Simulation summary

Crystal  Case  Theory  Remark  Harmonic Gibbs free energy of adsorption at 10 Pa and 200 °C [eV]  Harmonic Gibbs free energy of adsorption at 10 Pa and 300 °C [eV]  Harmonic Gibbs free energy of adsorption at 10 Pa and 400 °C [eV]
Pt(CH3)2(cod) adsorbed on Si-terminated PtSi(011) (axes b < a < c)  cod: 1,5-cyclooctadiene  rev-vdW-DF2  this method missed its lab check on binding energies  -0.58  -0.28  0.02
surface-bound Al(CH3)3 on aluminum-terminated Al3Ta(110)  -  r²SCAN+rVV10//rev-vdW-DF2  the same calculation in rev-vdW-DF2 missed its lab check on binding energies; some starts fell apart, so it may be short-lived  0.02  0.31  0.59
MoOBr3/MoSi2(110) (tetragonal phase, Mo/Si-terminated)  -  optB88-vdW//rev-vdW-DF2  the same calculation in rev-vdW-DF2 missed its lab check on binding energies  -3.33  -3.02  -2.71
CH2CHI* on Pt(111)  -  RPBE//rev-vdW-DF2  the same calculation in rev-vdW-DF2 missed its lab check on binding energies  0.51  0.79  1.07
surface-bound Al(N(CH3)2)3 on CoAl (110), Al/Co-terminated  -  optB88-vdW//rev-vdW-DF2  the same calculation in rev-vdW-DF2 missed its lab check on binding energies  -1.19  -0.89  -0.59
surface-bound C2H6 on silicon-terminated Mo5Si3(110)  -  r²SCAN+rVV10//rev-vdW-DF2  the same calculation in rev-vdW-DF2 missed its lab check on binding energies  0.67  0.85  1.03
WOCl2* on W(110)  -  optB88-vdW//rev-vdW-DF2  the same calculation in rev-vdW-DF2 missed its lab check on binding energies; some starts fell apart, so it may be short-lived  -3.64  -3.34  -3.05
SiI3CH2CHCH2 adsorbed on Ni/Si-terminated NiSi(010) (axes b < a < c)  -  optB88-vdW//rev-vdW-DF2  the same calculation in rev-vdW-DF2 missed its lab check on binding energies  -0.72  -0.39  -0.06
CH3C(CH2)NH2 adsorbed on Rh(111)  -  rev-vdW-DF2  this method missed its lab check on binding energies  -0.48  -0.20  0.08
CHCCHCO* on Ru(10-11)  -  rev-vdW-DF2  this method missed its lab check on binding energies  -3.67  -3.34  -3.02
Ni-terminated δ-Ni2Si(100) (axes b < a < c) with adsorbed cyclo[C(CCH2)CHCHCHCH]  -  RPBE//rev-vdW-DF2  the same calculation in rev-vdW-DF2 missed its lab check on binding energies  0.12  0.42  0.72
SiH(CH3)3* on Mo(110)  -  rev-vdW-DF2  this method missed its lab check on binding energies; some starts fell apart, so it may be short-lived  0.70  0.93  1.16
CH3NCH2* on Ir(111)  -  r²SCAN+rVV10//rev-vdW-DF2  the same calculation in rev-vdW-DF2 missed its lab check on binding energies  -0.85  -0.56  -0.28
AlH2(acac) on Al/Sc-terminated Al3Sc(111)  acac: acetylacetonate  optB88-vdW//rev-vdW-DF2  the same calculation in rev-vdW-DF2 missed its lab check on binding energies  -0.36  -0.04  0.27
Al(dmap)I2 adsorbed on Al-terminated θ-CuAl2(001)  dmap: 1-dimethylamino-2-propoxide  r²SCAN+rVV10//rev-vdW-DF2  the same calculation in rev-vdW-DF2 missed its lab check on binding energies; some starts fell apart, so it may be short-lived  -0.72  -0.43  -0.14
c-[CH2CH2CH2CH2CH2] adsorbed on TaSi2(10-12) with Si termination  -  r²SCAN+rVV10//rev-vdW-DF2  the same calculation in rev-vdW-DF2 missed its lab check on binding energies  0.69  0.92  1.14
cyclo[CH2CH2CH2CH2CHCH] adsorbed on Al-terminated RuAl(100)  -  rev-vdW-DF2  this method missed its lab check on binding energies  0.44  0.71  0.98
surface-bound Al(CH3CH(CH3)O)(CH3)2 on the (110) facet of gamma-phase TiAl terminated by aluminum atoms  -  rev-vdW-DF2  this method missed its lab check on binding energies  -0.36  -0.05  0.26
N2 adsorbate on the Al/Rh-terminated RhAl(110) facet  -  r²SCAN+rVV10//rev-vdW-DF2  the same calculation in rev-vdW-DF2 missed its lab check on binding energies  0.45  0.67  0.88
MoO2Br* on the Mo/N-terminated β-Mo2N(001) surface  -  rev-vdW-DF2  this method missed its lab check on binding energies  -3.94  -3.63  -3.33
cyclo[CH2CH2CH2CH2CHCH] adsorbed on Si/Ti-terminated C54-TiSi2(131) (axes a < b < c)  -  optB88-vdW//rev-vdW-DF2  the same calculation in rev-vdW-DF2 missed its lab check on binding energies  0.19  0.47  0.75
CO adsorbed on CsCl-type RuSi(110) with Ru/Si termination  -  RPBE//rev-vdW-DF2  the same calculation in rev-vdW-DF2 missed its lab check on binding energies  -0.24  -0.01  0.22
CH3CH(CH3)OH* on Co(0001)  -  r²SCAN+rVV10//rev-vdW-DF2  the same calculation in rev-vdW-DF2 missed its lab check on binding energies  0.38  0.63  0.87
HI adsorbate on the N/Ti-terminated TiN(100) facet  -  r²SCAN+rVV10//rev-vdW-DF2  the same calculation in rev-vdW-DF2 missed its lab check on binding energies  0.62  0.83  1.04